Calculated properties

When transfer of one I atom from adsorbed cyclo[CH(SiI3)CHCHCHCH] to the surface, giving cyclo[CH(SiI2)CHCHCHCH]*, on the silicon-terminated (110) facet of Mo5Si3 is calculated with r2SCAN+rVV10//rev-vdW-DF2 (remark: the same calculation in rev-vdW-DF2 missed its lab check; an earlier saddle may be higher), the activation barrier from the adsorbed reactant is 0.53 eV and the energy of the transition state relative to the gas-phase reactant is -1.49 eV.

When the reaction [CH3][N]1[SiH2]2[N]([CH3])[C]12[CH3]* → cyclo[C(CH3)N(CH3)SiH2N(CH3)]* on Ni/Si-terminated NiSi(010) (axes b < a < c) is calculated with optB88-vdW//rev-vdW-DF2 (remark: the same calculation in rev-vdW-DF2 missed its lab check; a bond is so stretched that an adsorbate may be little more than its pieces; further bonds break past the saddle), the activation barrier from the adsorbed reactant is 0.38 eV.

When the reaction AlH(N(CH3)2)* → AlH* + N(CH3)2* on Al/Cu-terminated θ-CuAl2(101) is calculated with optB88-vdW//rev-vdW-DF2 (remark: the same calculation in rev-vdW-DF2 missed its lab check), the activation barrier from the adsorbed reactant is 0.95 eV.

When the reaction Al(N(CH3)2)(iPr-amd)* → Al(N(CH3)2)* + iPr-amd* on Al-terminated Ni2Al3(10-11) (iPr-amd: N,N'-diisopropylacetamidinate) is calculated with optB88-vdW//rev-vdW-DF2 (remark: the same calculation in rev-vdW-DF2 missed its lab check; a much lower path may exist; DFT didn't follow the whole path), the activation barrier from the adsorbed reactant is 1.52 eV.

When the reaction MoO2(acac)2* → MoO2(CH3C(O)CC(CH3)O)(acac)* + H* on Mo(110) precovered with 9.1 CO per nm² (1.75 nm² cell, acac: acetylacetonate) is calculated with optB88-vdW//rev-vdW-DF2 (remark: the same calculation in rev-vdW-DF2 missed its lab check on clean surfaces' barriers), the activation barrier from the adsorbed reactant is 1.03 eV, the energy of the transition state relative to the gas-phase reactant is -2.91 eV and the energy of the transition state less that on the clean surface, both relative to the gas is 2.36 eV.

We ran optB88-vdW//rev-vdW-DF2 on the reaction Ir(EtCp)(chd)* → Ir(cyclo[CH2CHCHCHCHCH])(EtCp)* + H* on Ir(211) precovered with 7.7 O per nm² (1.82 nm² cell, chd: 1,3-cyclohexadiene) (remark: the same calculation in rev-vdW-DF2 missed its lab check on clean surfaces' barriers; an adsorbate's ring lies on the surface, and has nearly left its metal; a lower path may have been missed) and found that its activation barrier from the adsorbed reactant is 0.17 eV.

When the reaction Co(CO)3(NO)* → Co(CO)2(NO)* + CO* on Si-terminated CoSi2(111) precovered with 8.1 H per nm² (1.12 nm² cell) is calculated with RPBE//rev-vdW-DF2 (remark: the layer rearranges into a lower form than its reference; counts from the reactant's rearranged layer; the top may be too high, as its layer is in a higher form than the reactant's; the reactant is unbound in this method, so this means little), the activation barrier from the adsorbed reactant is 1.20 eV.

We ran r2SCAN+rVV10//rev-vdW-DF2 on the reaction Rh(CH2CHCHCH2)(Cp)* → Rh(CH2CHCCH2)(Cp)* + H* on Rh(111) (remark: the same calculation in rev-vdW-DF2 missed its lab check; an adsorbate's ring lies on the surface, and has nearly left its metal; the slab's lower magnetic state isn't used) and found that its activation barrier from the adsorbed reactant is 0.60 eV.

We ran RPBE//rev-vdW-DF2 on the reaction Al(CH3)2Cl* → Al(CH3)Cl* + CH3* on Al/Ni-terminated NiAl(110) precovered with 3.2 PF3 per nm² (0.94 nm² cell) (remark: it may split as it lands; the reactant is unbound in this method, so this means little) and found that its activation barrier from the adsorbed reactant is 0.51 eV.

When the elementary reaction AlCpCl2* → AlCl2* + (Cp)* at the Al/Rh-terminated (110) face of RhAl is calculated with optB88-vdW//rev-vdW-DF2 (remark: the same calculation in rev-vdW-DF2 missed its lab check; an adsorbate's ring lies on the surface, and has nearly left its metal), the activation barrier from the adsorbed reactant is 0.24 eV.

When CH3OH(ads) → CH2OH(ads) + H(ads) on Ru(10-15) with 1.2 nm⁻² of preadsorbed 2,4-dimethylpentadienyl (1.69 nm² cell, dmpd: 2,4-dimethylpentadienyl) is calculated with rev-vdW-DF2 (remark: this method missed its lab check on clean surfaces' barriers), the activation barrier from the adsorbed reactant is 0.53 eV and the reverse activation barrier from the separately adsorbed products is 0.87 eV.

We ran RPBE//rev-vdW-DF2 on the reaction cyclo[CH(CH3)CH2CH2CH2CH2]* → cyclo[C(CH3)CH2CH2CH2CH2]* + H* on Si-terminated HfSi(210) (axes b < c < a) (remark: the reactant is unbound in this method, so this means little) and found that its activation barrier from the adsorbed reactant is 1.35 eV.